We ran r2SCAN on MgVRhIr (P4mm) and found that its bulk modulus is 174 GPa.